Simulation summary

LaCu2Ga in R-3m | HSE06 | c13: 52.00 GPa | c33: 83.02 GPa | c44: 21.91 GPa | VRH Poisson's ratio: 0.318 | polycrystalline longitudinal sound velocity: 4.003 km s⁻¹ | S-wave velocity of the polycrystalline material: 2.068 km s⁻¹
rhombohedral ZrSi5C6 in R3 | PBEsol | c13: 93.46 GPa | c33: 360.5 GPa | c44: 124.5 GPa | VRH Poisson's ratio: 0.241 | polycrystalline longitudinal sound velocity: 9.889 km s⁻¹ | S-wave velocity of the polycrystalline material: 5.774 km s⁻¹
trigonal SrRuNiO6 in P312 | PBEsol | c13: 65.77 GPa | c33: 112.8 GPa | c44: 33.23 GPa | largest local magnetic moment (spin contribution): 0.928 μ_B | VRH Poisson's ratio: 0.368 | polycrystalline longitudinal sound velocity: 5.396 km s⁻¹
tetragonal TiAuIn2 in P4/mmm | PBEsol | c13: 87.37 GPa | c33: 164.3 GPa | c44: 53.83 GPa | orientationally averaged unscreened plasma frequency: 4.072 eV | ħω_p,ab: 3.895 eV | ħω_p,c: 4.404 eV
tetragonal MoAgNi2 in I-4m2 | PBEsol | c13: 171.8 GPa | c33: 307.1 GPa | c44: 90.19 GPa | orientationally averaged unscreened plasma frequency: 3.578 eV | ħω_p,ab: 4.157 eV | ħω_p,c: 1.959 eV
tetragonal IrCu in P4/nmm | PBEsol | c13: 199.3 GPa | c33: 261.3 GPa | c44: 150.8 GPa | VRH Poisson's ratio: 0.296 | polycrystalline longitudinal sound velocity: 4.915 km s⁻¹ | S-wave velocity of the polycrystalline material: 2.647 km s⁻¹
rhombohedral BaCuGa2 in R-3m | PBEsol | c13: 25.26 GPa | c33: 84.35 GPa | c44: 23.10 GPa | orientationally averaged unscreened plasma frequency: 5.078 eV | ħω_p,ab: 5.633 eV | ħω_p,c: 3.731 eV
tetragonal Ti2ZnIn in P4/mmm | HSE06 | c13: 92.02 GPa | c33: 152.0 GPa | c44: 98.86 GPa | VRH Poisson's ratio: 0.278 | polycrystalline longitudinal sound velocity: 5.289 km s⁻¹ | S-wave velocity of the polycrystalline material: 2.933 km s⁻¹
tetragonal ZrV3Ru4 in P4/mmm | PBEsol | c13: 210.5 GPa | c33: 258.2 GPa | c44: 81.81 GPa | largest local magnetic moment (spin contribution): 1.077 μ_B | VRH Poisson's ratio: 0.367 | polycrystalline longitudinal sound velocity: 5.866 km s⁻¹
trigonal Mg2Al2S3Te2 in P-3m1 | rev-vdW-DF2 | c13: 12.70 GPa | c33: 53.31 GPa | c44: 13.63 GPa | VRH Poisson's ratio: 0.254
tetragonal ordered Hf0.5Zr0.5Cu in P4mm | PBEsol | c13: 113.1 GPa | c33: 190.2 GPa | c44: 72.45 GPa | VRH Poisson's ratio: 0.313 | polycrystalline longitudinal sound velocity: 4.591 km s⁻¹ | S-wave velocity of the polycrystalline material: 2.396 km s⁻¹
tetragonal Zr2RuHg in P4/mmm | HSE06 | c13: 117.0 GPa | c33: 180.3 GPa | c44: 43.79 GPa | VRH Poisson's ratio: 0.342 | polycrystalline longitudinal sound velocity: 4.537 km s⁻¹ | S-wave velocity of the polycrystalline material: 2.225 km s⁻¹
tetragonal NiTa in P4/nmm | LDA | c13: 193.2 GPa | c33: 359.7 GPa | c44: 111.3 GPa | VRH Poisson's ratio: 0.342 | polycrystalline longitudinal sound velocity: 4.983 km s⁻¹ | S-wave velocity of the polycrystalline material: 2.441 km s⁻¹
trigonal Mg3Zn3S2Te4 in P3m1 | PBEsol | c13: 30.90 GPa | c33: 87.87 GPa | c44: 11.54 GPa | VRH Poisson's ratio: 0.347 | polycrystalline longitudinal sound velocity: 3.982 km s⁻¹ | S-wave velocity of the polycrystalline material: 1.926 km s⁻¹
tetragonal Cu2CaGeS4 in I-42m | PBEsol | c13: 61.70 GPa | c33: 60.41 GPa | c44: 20.99 GPa | VRH Poisson's ratio: 0.393 | polycrystalline longitudinal sound velocity: 4.792 km s⁻¹ | S-wave velocity of the polycrystalline material: 2.013 km s⁻¹
rhombohedral Na4ZnAs2 in R-3m | PBEsol | c13: 9.15 GPa | c33: 56.35 GPa | c44: 4.82 GPa | VRH Poisson's ratio: 0.297 | polycrystalline longitudinal sound velocity: 3.674 km s⁻¹ | S-wave velocity of the polycrystalline material: 1.974 km s⁻¹